DFT results

Formula & Symmetry & Case & Functional & Remark & Result \\
\hline
reaction Ti(CH3CH(CH3)O)3N* → Ti(CH3CH(CH3)O)3* + N* on N/Ti-terminated TiN(100) & - & - & RPBE//rev-vdW-DF2 & this method puts whole depositions too far uphill & reaction energy (each species adsorbed separately) 1.92 eV \\
model ruthenium native oxide, disordered RuO2 on Ru(0001), OH density 3.8 per nm² & - & reaction HfCl4 → HfCl3* + Cl*, supercell area 1.57 nm², p_gas = 10 Pa & transition-state theory on r2SCAN+rVV10 & this method missed its lab check on sticking probabilities; a structure isn't fully relaxed; from a constrained structure, not a true saddle; one patch of a glass that a learned potential made; with estimated vibrations & log10 of the reverse rate constant in s⁻¹ (250 °C) 7.1 \\
gaseous SnMe2(OMe)2⁻ & - & doublet, anion of: dimethoxodimethyltin & ωB97X-D3(BJ) & - & Hirshfeld charge on the Sn atom 0.36 e; least positive Hirshfeld charge on one methyl ligand -0.23 e; most positive Hirshfeld charge on one methyl ligand -0.22 e; Hirshfeld charge on each methoxo ligand -0.45 e; Hirshfeld spin population on the Sn atom 0.57; lowest Hirshfeld spin population on one methyl ligand 0.04 \\
initially pristine wurtzite-phase ZnO (10-10) after 1 O → 2 F exchange at 8.9 O per nm² & - & cell area 1.34 nm² & HSE06//r2SCAN+rVV10 & - & shift of the vacuum level from the unmodified surface (against the potential deep in the slab) 1.92 eV \\
InGaZnO4 quenched into the amorphous state at 270 K ps⁻¹ & - & O atom (bonded to 3 In; to 2 In and 1 Ga without the defect; 2.54 Å from the defect) at interstitial H (charge -1; as a hydroxyl; nearest metals Zn at 2.6 Å, Zn at 2.7 Å, Zn at 2.8 Å, In at 2.9 Å and In at 3.3 Å) & HSE06 on r2SCAN geometries & such values missed their lab check; a learned potential made the glass; metals trap two of the electrons, and in HSE06 such forms are almost never as stable as charge +1; includes a lasting rearrangement of the glass & quadrupole coupling C_Q of ¹⁷O 5.41 MHz \\
bare monoclinic HfO2(001) & - & ordered monolayer of the alcohol C8H18O (R-OH → RO* + H*, R = octyl, H* on a surface anion) & optB88-vdW on rev-vdW-DF2 geometries & not checked against measurements; a small difference, which magnifies errors & reaction energy per added molecule (on going from 2.53 to 3.79 per nm², negative if favourable) -2.9 eV \\
gas-phase reaction SnH3(OtBu) → SnH3(OH) + Me2C=CH2 & - & - & ωB97M(2)//PBE0-D3(BJ) & not checked against measurements & reaction enthalpy at 298 K 62.0 kJ/mol \\
gas-phase electron-impact dissociative ionization HfH2 + e⁻ → H⁺ + HfH + 2e⁻ & - & - & B2GP-PLYP-D3(BJ)//ωB97X-D3(BJ) & not checked against measurements & thermochemical threshold energy at 0 K 16.39 eV \\
wurtzite AlN with Mg on 16.7% of the cation sites and Ta on 8.33% of the cation sites & - & (0001) film at +2% biaxial strain, one quasi-random Al36Mg8Ta4N48 cell & DFT-LDA & not checked against measurements & longitudinal sound speed along c at open circuit 8.24 km/s \\
SiClCH3* dissociation into CH3* and SiCl* on Ru(0001) & - & - & optB88-vdW//rev-vdW-DF2 & not checked against measurements & reaction energy (each species adsorbed separately) 0.01 eV \\
hydroxylated rutile SnO2(110), with 4.7 terminal OH and 4.7 bridging OH per nm² & - & surface O atom (bonded to H and Sn, and to Hf of the adsorbate; 0.1 Å above the adsorbate-free surface's top heavy atom) beside the adsorbed product of the step O-H* + HfCl4 → O-HfCl3* + HCl, coverage 0.78 per nm² & r2SCAN on r2SCAN+rVV10 geometries & the product may have lower forms & Bader charge of O (ground state) -1.29 e; Bader charge of O (with the core hole, counting its charge) -1.00 e \\
Zr & P63/mmc, #194 & vacancy-mediated migration of nickel, occupying the Zr lattice site, associated with a missing Zr atom & r2SCAN meta-GGA & - & magnetic moment of Ni (at the transition state) 0.0 μB; relaxation volume (at the transition state) -19.4 Å³; shortest Ni-Zr distance (at the transition state) 2.53 Å \\
La impurity replacing Hf at the 180° DW on (010) in the polar o-phase (Pca2_1) of Hf0.5Zr0.5O2 & - & with the tetragonal pattern reversed and the polar layers in register, which is locally Pbca, cations ordered in planes that alternate along c, at +1% biaxial strain across the polar axis, charge -1, defect at (0, 0, 0) of the non-polar parent's cell, one defect per 53 Å² of wall & LDA on r2SCAN+rVV10 geometries & not checked against measurements; uncorrected for its images' field, which can attract the wall & binding energy to the wall (positive if they attract) 0.073 eV; size of its energy difference between the two domains 0.000 eV \\
4H-SiC & P63mc, #186 & point defect Va_Si, 4H polytype, charge -2, spin 1, on the quasi-cubic site of Si, about Cs symmetry, nucleus: Si with 4 C at 1.82 to 1.90 Å, 3.69 Å from the atom with the most spin, mean of 2 alike & HSE06 hybrid DFT & not fully relaxed & net spin on the atom (in its Voronoi cell) 0.006 electrons; net s spin on the atom (in its PAW sphere) -0.003 electrons; net p spin on the atom (in its PAW sphere) -0.007 electrons; net d spin on the atom (in its PAW sphere) 0.009 electrons \\
gaseous Ni(CO)3(NCMe)⁺ & - & doublet, cation of: (acetonitrile)tricarbonylnickel & ωB97X-D3(BJ) & - & zero-point energy 1.897 eV \\
bare Mo(110) & - & reaction Mo(CO)6 → Mo(CO)5* + CO* at a full inhibitor layer of HCOOH (bound by HCOOH → CHO2* + ½ H2; 7.2 per nm²), 1.54 nm² cell & optB88-vdW//r2SCAN+rVV10 & not checked against measurements; the inhibitors move aside, over an unknown barrier & transition-state energy (relative to the separated reactants) 2.80 eV; activation barrier (from the adsorbed state) 3.28 eV; shift of the transition-state energy by the inhibitor (inhibited less uninhibited surface, each at its best site) 7.12 eV; reaction energy (from the separated reactants to the adsorbed products) 0.94 eV \\